* BaAuSi [P-6m2]: MS-PBEl average DOS within approximately ±0.4 eV of the Fermi level 0.652 states/eV per atom